W3Ta4Ti in Pmmm / DFT-r2SCAN / color coordinate L* 75 / a* 2 / yellowness (b*) 1 / chroma (C*_ab) 3
Sn2TiSc3C2 in P3m1 / DFT-r2SCAN / color coordinate L* 76 / a* 1 / yellowness (b*) 7 / chroma (C*_ab) 7
Mn3Ti2Si in P6_3/mmc / DFT-r2SCAN / color coordinate L* 79 / a* 1 / yellowness (b*) 1 / chroma (C*_ab) 2
GaCu11 in Cmmm / DFT-r2SCAN / color coordinate L* 86 / a* 4 / yellowness (b*) 9 / chroma (C*_ab) 10
Ti2S3 in P21/m / DFT-r2SCAN / color coordinate L* 62 / a* -2 / yellowness (b*) 2 / chroma (C*_ab) 2
AuCuPtMg in Pmmm / DFT-r2SCAN / color coordinate L* 84 / a* -2 / yellowness (b*) 7 / chroma (C*_ab) 7
Al2Ga3Y2 in Cmcm / DFT-r2SCAN / color coordinate L* 82 / a* -1 / yellowness (b*) 0.00 / chroma (C*_ab) 1
SnAuPd6 in C2/m / DFT-r2SCAN / color coordinate L* 82 / a* 0.00 / yellowness (b*) 5 / chroma (C*_ab) 5
SnInNb6 in Amm2 / DFT-r2SCAN / color coordinate L* 78 / a* 2 / yellowness (b*) 2 / chroma (C*_ab) 2
Ga4MgSc in Immm / DFT-r2SCAN / color coordinate L* 84 / a* 0.00 / yellowness (b*) 0.00 / chroma (C*_ab) 0.00
Ni2YLa in Amm2 / DFT-r2SCAN / color coordinate L* 79 / a* -1 / yellowness (b*) 1 / chroma (C*_ab) 1
Ag2Pd5Ta in I4/mmm / DFT-r2SCAN / color coordinate L* 83 / a* -1 / yellowness (b*) 0.00 / chroma (C*_ab) 1
HfPdGa in P-62c / DFT-r2SCAN / color coordinate L* 79 / a* -2 / yellowness (b*) 3 / chroma (C*_ab) 3
TiZn2 in Fd-3m / DFT-r2SCAN / color coordinate L* 79 / a* 1 / yellowness (b*) 7 / chroma (C*_ab) 7
Pt5Y4Ca in P4/mmm / DFT-r2SCAN / color coordinate L* 78 / a* -1 / yellowness (b*) 17 / chroma (C*_ab) 17
Al3TiZr2 in P6_3/mmc / DFT-r2SCAN / color coordinate L* 77 / a* 0.00 / yellowness (b*) -2 / chroma (C*_ab) 2